Simulation summary

Compound & Symmetry & System & Theory & Electron affinity [eV] \\
\hline
Ba3MgGe2 & Ibam & (010) slab, t_film = 7.7 Å & r²SCAN+D3(BJ) & 1.62 \\
In3Al2N2P3 & Imm2 & (010) slab, t_film = 7.7 Å & r²SCAN+rVV10 & 4.29 \\
RuOsTe4 & P2/m & (110) slab, t_film = 9.6 Å & HSE & 4.03 \\
TlCdSbBr6 & P312 & (11-20) slab, t_film = 3.6 Å & r²SCAN+rVV10 & 4.27 \\
Sr2PtH6 & Cmce & (110) slab, t_film = 7.7 Å & GGA-PBEsol & 1.96 \\
In2SnSe & I-42d & (110) slab, t_film = 9.0 Å & r²SCAN & 3.86 \\
KPbP & P6_3mc & (11-20) slab, t_film = 6.2 Å & r²SCAN & 3.02 \\
chalcopyrite AgInSe2 & I-42d & (110) surface, 10.7 Å film & LDA & 4.96 \\